{"formula": "monoclinic LuCoO₃ (lutetium cobalt oxide)", "sg": "No. 11", "xc": "r2SCAN+U", "E_f [eV per atom]": -2.59}
{"formula": "cubic intermetallic TiCoCuSn (110)", "sg": "No. 216", "xc": "r2SCAN meta-GGA", "WF [eV]": 4.58}